First-principles data

Nb2Ni3Si (P21/m) by r2SCAN => bulk modulus B0 220 GPa
Ca7Mn8Si17O48 (P1) by r2SCAN+U => bulk modulus B0 102 GPa
Ca2LaCd2Ge2O8(AsO4) (Ibca) by r2SCAN => bulk modulus B0 120 GPa
thallium scandium sulfide TlSc3S5 (Pnma) by r2SCAN+rVV10 => bulk modulus B0 47 GPa